First-principles data

clean Co(0001), surface Co atom (bonded to 9 Co, and to 2 C of the adsorbate; 0.2 Å above the adsorbate-free surface's top heavy atom; one of 2 alike) beside intact adsorbed benzotriazole, coverage 1.19 × 10¹⁴ cm⁻²; r2SCAN+rVV10; minimum bond distance r_min(Co–Co): 2.42 Å; longest Co–Co bond length: 2.59 Å; length of the shortest cobalt–carbon bond to the adsorbate: 2.12 Å; d_max(Co–C_ads): 2.25 Å